Calculated properties

At the hybrid DFT (HSE06) level, S substituting for O (next to 6 Ba) in Ba3NiO4 [R-3c] (1 in 16) shows a computed widest gap near the Fermi level of 3.360 eV, a computed gap between filled and empty levels of 3.360 eV, a net spin moment of the cell of 8 μB and a largest spin moment on one atom of 1.554 μB.
According to DFT (PBEsol), a sheet of PbAt2 [P63mc] (1 layer) has an ionization energy of 5.87 eV.
According to WC, MnNi₆Ga intermetallic [P6̄m2] has a net moment of 0.61 μB/atom.
According to PBE0-1/3, Zr₉Si₁₅Ge₂C₂₂ [P3] (dopants on nearby sites) (remark: doubtful) has a computed widest gap near the Fermi level of 1.355 eV, a computed gap between filled and empty levels of 1.355 eV and a net spin moment of the cell of 0.000 μB.
According to hybrid DFT (HSE06), the (0001) surface of AcAt3 [P63/m] (9.8 Å film) has an ionization energy of 6.17 eV.
According to GAM, RhPt₂Cu₅ intermetallic [I4/mmm] has a density of states within about 0.4 eV of the Fermi level of 0.830 states/eV per atom.
According to optB88-vdW, the (010) surface of Co2AgCu2Al5 [Cm] (8.0 Å film) has a work function of 4.50 eV.
According to DSH, the lanthanum silver fluoride LaAg₅F₈ [I4̄m2] has a computed widest gap near the Fermi level of 4.852 eV and a computed gap between filled and empty levels of 4.852 eV.
At the PET-OMat-S (machine-learned potential) level, a neutral Ge antisite on the As site (8-fold site) in Hf₂GeAs₃ [P4̄m2] (24-atom supercell, elemental reference states) shows a defect formation energy of 0.36 eV.
According to r²SCAN+D3(BJ), Sb substituting for Se (site 2 of 3) in monoclinic As2Se3 [P21/c] (1 in 24) has a lattice constant a of 4.337 Å, a lattice constant b of 10.04 Å, a lattice constant c of 12.86 Å, a mean distance from the doped site to its 2 nearest neighbours of 2.658 Å and a change in volume per atom of 0.639 %.
At the PET-OMAD-S (machine-learned potential) level, the (100) facet of TiCu₂ intermetallic [Cmcm] (3.9 Å slab) shows a surface energy of 2.05 J/m2.
At the DFT (r2SCAN) level, the (112̄0) facet of nickel(III) fluoride [R3̄] (4.8 Å slab) shows an ionization energy of 9.04 eV.